Calculated properties

Formula & System & Functional & Remark & ¹⁰⁵Pd isotropic hyperfine parameter a [MHz] & Anisotropic hyperfine parameter b for ¹⁰⁵Pd (A∥ = a + 2b) [MHz] \\
\hline
zinc-blende Si$_{0.5}$Ge$_{0.5}$ & substitutional Pd impurity at the Si site, an ordered alloy, charge -1, spin 1/2, about C1 symmetry, nucleus: Pd with 4 Ge at 2.39 to 2.42 Å, part of the defect and with the most spin & r2SCAN on HSE06 geometries & transition-metal guests' couplings missed their lab check; not the lowest state that a search found; the ground state is unsure; sensitive to the k-mesh; the orbital term is left out, and may be large & 13.0 & -19.2 \\